{"formula": "diamond-cubic Ge", "sg": "Fd-3m", "case": "Bi on Ge's site next to In on Ge's site", "xc": "HSE06 hybrid DFT", "remark": "shallow levels aren't counted", "energetically favoured charge state throughout the gap [e]": 0}